| formula | system | theory | remark | ligand uptake energy (negative = exothermic) [eV] |
|---|---|---|---|---|
| HfF4(100) with one added HfF4 unit | reaction HfI2* + F* + SiI4(g) → HfI3* + SiFI3(g) at the added Hf atom (originally bonded to 6 F), 1.52 nm² cell | ωB97M-V//r2SCAN+rVV10 | not checked against measurements | -0.12 |
| Y2O3 (bixbyite), (111) surface, no adsorbates | reaction Y(OCH3)* + CH3OH(g) → Y(OCH3)2* + H* (on O) at a top Y atom (originally bonded to 5 O), 1.94 nm² cell | HSE06-D3(BJ)//r2SCAN+rVV10 | not checked against measurements; a state may be metastable | -1.69 |
| α-Al2O3(0001) slab with a fluorinated surface holding 10.2 F per nm² | reaction Al(CF3COO)2* + F* + CF3COOH(g) → Al(CF3COO)3* + HF(g) at a top Al atom (originally bonded to 3 F and 3 O), in a rebuilt form of the surface, 1.37 nm² cell | ωB97M-V//r2SCAN+rVV10 | not checked against measurements; a state may be metastable; the surface has many rebuilt forms, and lower ones may exist | 0.07 |
| α-AlF3(01-12) plus one AlF3 unit | reaction Al* + N2H4(g) → Al(N2H4)* at the added Al atom (originally bonded to 5 F), 1.92 nm² cell | RPBE//r2SCAN+rVV10 | not checked against measurements; a state may be metastable | -1.15 |
| fluorinated m-HfO2(-111) with 18.3 F/nm² | reaction Hf* + F* + HCl(g) → HfCl* + HF(g) at a top Hf atom (originally bonded to 6 F; already out on the surface, 6.3 Å from its lattice site), in a rebuilt form of the surface, 1.31 nm² cell | RPBE//r2SCAN+rVV10 | not checked against measurements; the surface has many rebuilt forms, and lower ones may exist; the surface is metastable, as it has a lower form | 0.31 |
| SrF2 (111) surface | reaction Sr* + F* + CF3COOH(g) → Sr(CF3COO)* + HF(g) at a top Sr atom (originally bonded to 7 F), 1.29 nm² cell | RPBE//r2SCAN+rVV10 | not checked against measurements | 0.33 |
| YF3(010) with one added YF3 unit | reaction Y(acac)* + F* + Sn(acac)2(g) → Y(acac)2* + SnF(acac)(g) at the added Y atom (originally bonded to 6 F), 1.66 nm² cell | RPBE//r2SCAN+rVV10 | not checked against measurements | 0.82 |
| ZnF2(110) with one added ZnF2 unit | reaction Zn* + TMEDA(g) → Zn(TMEDA)* (TMEDA = tetramethylethylenediamine) at the added Zn atom (originally bonded to 5 F), 1.65 nm² cell | r2SCAN+rVV10 | not checked against measurements | -2.57 |
| glassy ZrF4 | reaction Zr(acac)3* + F* + Hacac(g) → Zr(acac)4* + HF(g) at a top Zr atom (originally bonded to 6 F), 1.39 nm² cell | RPBE//r2SCAN+rVV10 | not checked against measurements; a state may be metastable; crowded by its periodic images; one site of one small amorphous model | 1.60 |
| Sc2O3 (bixbyite), (111) surface, no adsorbates | reaction Sc(CF3COO)2* + CF3COOH(g) → Sc(CF3COO)3* + H* (on O) at a top Sc atom (originally bonded to 5 O), 1.67 nm² cell | r2SCAN+rVV10 | not checked against measurements; a state may be metastable | -2.41 |
| glassy HfOF2 | reaction Hf* + F* + H2(g) → HfH* + HF(g) at a top Hf atom (originally bonded to 6 F), 1.39 nm² cell | rev-vdW-DF2//r2SCAN+rVV10 | not checked against measurements; one site of one small amorphous model | 2.12 |
| FeCl2 (10-14) surface | reaction Fe(CH3)* + Cl* + CH4(g) → Fe(CH3)2* + HCl(g) at a top Fe atom (originally bonded to 5 Cl), 1.50 nm² cell | RPBE//r2SCAN+rVV10 | not checked against measurements; another spin state is close in energy; includes a rearrangement of the surface; its electronic state is in doubt | 1.10 |
| MgCl2 (10-14) surface | reaction Mg(acnac)* + Cl* + Hacnac(g) → Mg(acnac)2* + HCl(g) (acnac = 4-iminopent-2-en-2-olate) at a top Mg atom (originally bonded to 5 Cl), 1.56 nm² cell | HSE06-D3(BJ)//r2SCAN+rVV10 | not checked against measurements | 0.24 |
| LaCl3 (10-10) surface | reaction La* + PEt3(g) → La(PEt3)* at a top La atom (originally bonded to 8 Cl), 1.96 nm² cell | r2SCAN+rVV10 | not checked against measurements | -1.34 |
| pristine anatase TiO2(101) | reaction Ti(CH3COO)2* + CH3COOH(g) → Ti(CH3COO)3* + H* (on O) at a top Ti atom (originally bonded to 5 O), 1.55 nm² cell | r2SCAN+rVV10 | not checked against measurements; a state may be metastable | -1.15 |
| InF3 (01-12) surface | reaction In(SCH3)* + F* + CH3SH(g) → In(SCH3)2* + HF(g) at a top In atom (originally bonded to 6 F), 1.17 nm² cell | r2SCAN+rVV10 | not checked against measurements | 0.08 |
| surface-chlorinated monoclinic HfO2(-111) (Cl coverage: 9.2 atoms/nm²) | reaction Hf(CH3COO)3* + Cl* + CH3COOH(g) → Hf(CH3COO)4* + HCl(g) at a top Hf atom (originally bonded to 4 O and 3 Cl), 1.31 nm² cell | HSE06-D3(BJ)//r2SCAN+rVV10 | not checked against measurements; includes the strain of a crowded layer; may include a rearrangement of the surface | -0.18 |